* hexagonal FrInTe2 (space group P6_3/mmc): r²SCANh computed lowest direct band-gap energy E_dir 1.373 eV
* VCr2Rh9 (space group P-3m1): PET-OMat-S (machine-learned potential) arithmetic mean of the Voigt and Reuss shear moduli 146.4 GPa, E_Hill 361.2 GPa, elastic stiffness constant C11 446.3 GPa, elastic stiffness constant C12 129.4 GPa, elastic stiffness constant C13 101.6 GPa, elastic stiffness constant C33 473.1 GPa
* cubic Mn3Si (space group Pm-3n): WC D(E) averaged from about 0.2 eV below to about 0.2 eV above EF 1.427 states/eV per atom, spin polarization P close to the Fermi level 32.19 %, maximum local spin moment 0.471 μB [measured: Mn3Si (D0_3, Fm-3m): ordered moment 1.72 μB (for Mn, 4.2 K, C site)]
* hexagonal LaPtZn (space group P-6m2): LAK D(E) averaged from about 0.2 eV below to about 0.2 eV above EF 0.617 states/eV per atom, mean carrier speed at the Fermi energy 4.755 10⁵ m/s
* ZnMoN2 (space group P63/mmc): SevenNet-0 (machine-learned potential) ΔHf -0.22 eV atom⁻¹
* orthorhombic Sc2InGaN4 (space group Cmmm): DFT (r2SCAN) ΔHf -1.07 eV atom⁻¹
* Sr2SH2 (space group I4/mmm): DFT-PBEsol average volume per atom 18.3 Å3/atom
* cubic MgRhPtAl (space group F-43m): PET-OMat-S (machine-learned potential) (remark: without LO-TO splitting) maximum zone-center phonon frequency (no LO-TO splitting) 328 cm⁻¹
* cubic Y3InN (space group Pm-3m): DFT (r2SCAN) ν_VRH 0.197, longitudinal sound velocity vl (polycrystalline) 5.598 km s⁻¹, transverse sound velocity vt of the polycrystalline aggregate 3.438 km s⁻¹, elastic Debye temperature θD 401.6 K
* NaLiCdSnTe4 (space group I-4): vdW-DF-cx elastic Debye temperature θD 111.6 K
* trigonal Nb2V2Au3 (space group P3m1): DFT (r2SCAN) (remark: not the ground state; doubtful) D(E) averaged from about 0.4 eV below to about 0.4 eV above EF 0.914 states/eV per atom, spin polarization P close to the Fermi level 2.78 %, highest Γ-point phonon frequency of the simulation cell 257.7 cm⁻¹
* rhombohedral AgNO3 (space group R-3c), under +3% shear between [0001] and [11-20]: DFT (r2SCAN) (remark: without LO-TO splitting) maximum zone-center phonon frequency (no LO-TO splitting) 1332 cm⁻¹